At the DFT-LDA level, the (010) surface of SrN6 in Fddd (5.7 Å film) (remark: doubtful: it includes the strain energy of another functional's geometry) shows a surface energy of 0.36 J/m². At the DFT (r2SCAN) level, Rh2Co4Pt(11-20) in R3m (film 6.5 angstroms in thickness) shows a surface energy of 2.19 J/m².